| Compound | Space group | System | Theory | Remark | Result |
|---|---|---|---|---|---|
| Pd2Au | I4/mmm | - | rev-vdW-DF2 | - | average DOS within approximately ±0.4 eV of the Fermi level 1.268 states/eV per atom |
| Ba3MgY3Se8 | R-3m | Br substituting for Se (6-fold site), 1 in 16 | OFR2 | - | average DOS within approximately ±0.4 eV of the Fermi level 0.253 states/eV per atom |
| HfZr2TiN2 | Amm2 | O substituting for N (next to 2 Hf, 2 Ti and 2 Zr), 1 in 8 | r2SCAN meta-GGA | - | average DOS within approximately ±0.4 eV of the Fermi level 0.465 states/eV per atom |
| Ta2Nb4CN5 | P-6m2 | - | vdW-DF3-opt2 | - | average DOS within approximately ±0.4 eV of the Fermi level 0.298 states/eV per atom |
| MnFeGe | P31m | - | r2SCAN meta-GGA | - | average DOS within approximately ±0.4 eV of the Fermi level 0.589 states/eV per atom; spin polarization near the Fermi level -65.43 %; maximum local spin moment 3.389 μ_B |
| Pd5Cu5B2 | F-43m | Ga on the B site, sublattice concentration 1/4 | r2SCAN meta-GGA | - | average DOS within approximately ±0.4 eV of the Fermi level 0.296 states/eV per atom |
| VIr3 | Pm-3m | Fe substituting for Ir, 16.7% Fe | GGA-PBEsol | - | average DOS within approximately ±0.4 eV of the Fermi level 0.744 states/eV per atom; spin polarization near the Fermi level -21.72 %; net spin magnetic moment per cell 0.931 μ_B; maximum local spin moment 1.291 μ_B |
| Sr5Pd2Sn | Fmmm | - | r²SCAN-L | - | average DOS within approximately ±0.4 eV of the Fermi level 0.586 states/eV per atom |
| Ta3Ni | Pm-3n | Hf substituting for Ta, 1 in 24 | HSE06 hybrid DFT | - | average DOS within approximately ±0.4 eV of the Fermi level 0.689 states/eV per atom |
| Hf2FeIr | Fm-3m | Co substituting for Fe, 1 in 8 | BEEF-vdW | - | average DOS within approximately ±0.4 eV of the Fermi level 0.544 states/eV per atom; spin polarization near the Fermi level 37.12 %; net spin magnetic moment per cell 8.361 μ_B; maximum local spin moment 1.391 μ_B |
| Hf3Ru4Fe | P4/mmm | neutral Fe vacancy, 32-atom cell | r2SCAN meta-GGA | - | average DOS within approximately ±0.4 eV of the Fermi level 0.492 states/eV per atom; spin polarization near the Fermi level 8.97 %; net spin magnetic moment per cell 12.35 μ_B; maximum local spin moment 3.432 μ_B |
| Sr3ZrFe2O9 | P-3m1 | neutral vacancy on the Sr sublattice (site 1 of 2), cell size N_atoms = 45 | r²SCAN+rVV10 | - | average DOS within approximately ±0.4 eV of the Fermi level 0.155 states/eV per atom; spin polarization near the Fermi level 53.03 %; net spin magnetic moment per cell 22 μ_B; maximum local spin moment 3.118 μ_B |
| RhZnSb | F-43m | - | DFT-LDA | - | average DOS within approximately ±0.4 eV of the Fermi level 0.566 states/eV per atom |
| Pd5InSe | P4/mmm | Te on the Se site, sublattice concentration 1/4 | HSE06 hybrid DFT | - | average DOS within approximately ±0.4 eV of the Fermi level 0.312 states/eV per atom |
| HfZr2MoN4 | P3m1 | neutral N self-interstitial, cell size N_atoms = 32 | optPBE-vdW | - | average DOS within approximately ±0.4 eV of the Fermi level 0.355 states/eV per atom |
| Ca4CuNi3Si8 | C2/m | - | r2SCAN meta-GGA | - | average DOS within approximately ±0.4 eV of the Fermi level 0.286 states/eV per atom; mixing energy relative to CaNiSi2 and CaCuSi2 in the P63/mmc structure -5.761 meV atom⁻¹ |
| VMoRu | P4/nmm | - | GGA-PBEsol | - | average DOS within approximately ±0.4 eV of the Fermi level 0.770 states/eV per atom |
| Au8CuGe2 | C2/m | - | HISS | - | average DOS within approximately ±0.4 eV of the Fermi level 0.238 states/eV per atom |
| SnSiGe2 | P3m1 | Bi substituting for Sn (next to 4 Ge), 25% Bi | DFT-LDA | - | average DOS within approximately ±0.4 eV of the Fermi level 0.229 states/eV per atom |
| Ru3Pt | P63/mmc | Cu on the Ru site, sublattice concentration 1/18 | r2SCAN meta-GGA | - | average DOS within approximately ±0.4 eV of the Fermi level 1.051 states/eV per atom |
| Zr3IrCoNiAl3 | P3 | - | GGA-PBEsol | - | average DOS within approximately ±0.4 eV of the Fermi level 0.552 states/eV per atom |
| Mg3Ni2Ga | Fd-3m | - | DFT-LDA | - | average DOS within approximately ±0.4 eV of the Fermi level 0.456 states/eV per atom |
| Ta2NbW4 | Cm | neutral vacancy on the W sublattice (site 3 of 4), cell size N_atoms = 28 | r2SCAN meta-GGA | - | average DOS within approximately ±0.4 eV of the Fermi level 0.721 states/eV per atom |
| TiNi9Sb2 | P4/mmm | neutral Ti vacancy, 48-atom cell | r2SCAN meta-GGA | doubtful: the average over energy may be far from the value at the Fermi level itself, and can even change the other way | average DOS within approximately ±0.4 eV of the Fermi level 0.689 states/eV per atom |
| TaW2Mo4 | I4mm | - | GGA-PBEsol | - | average DOS within approximately ±0.4 eV of the Fermi level 0.478 states/eV per atom |
| Ca5InSi2 | Fmmm | neutral In-on-Si antisite, cell size N_atoms = 32 | GGA-PBEsol | doubtful: the average over energy may be far from the value at the Fermi level itself, and can even change the other way | average DOS within approximately ±0.4 eV of the Fermi level 0.644 states/eV per atom |
| FeIr3 | Pm-3m | Ge on the Fe site, sublattice concentration 1/8 | r2SCAN meta-GGA | - | average DOS within approximately ±0.4 eV of the Fermi level 0.871 states/eV per atom; spin polarization near the Fermi level 21.26 %; net spin magnetic moment per cell 25.81 μ_B; maximum local spin moment 3.260 μ_B |
| Mo2Ir3Co3 | P-6m2 | Mn on the Mo site (site 1 of 2), sublattice concentration 1/6 | r²SCAN+rVV10 | - | average DOS within approximately ±0.4 eV of the Fermi level 0.789 states/eV per atom; spin polarization near the Fermi level -9.67 %; net spin magnetic moment per cell 13.43 μ_B; maximum local spin moment 3.241 μ_B |
| Rh2Pd | P-3m1 | neutral vacancy on the Pd sublattice, cell size N_atoms = 27 | HSE06 hybrid DFT | - | average DOS within approximately ±0.4 eV of the Fermi level 1.059 states/eV per atom |
| La3BiO | R-3m | C on the O site, sublattice concentration 1/7 | HSE06 hybrid DFT | - | average DOS within approximately ±0.4 eV of the Fermi level 0.812 states/eV per atom |
| Ag7Cu | Fm-3m | Au substituting for Cu, 1 in 4 | SCAN+rVV10 | - | average DOS within approximately ±0.4 eV of the Fermi level 0.257 states/eV per atom |
| In5N2As2Sb | Cm | neutral vacancy on the N sublattice (site 1 of 2), cell size N_atoms = 30 | DFT-LDA | - | average DOS within approximately ±0.4 eV of the Fermi level 0.248 states/eV per atom |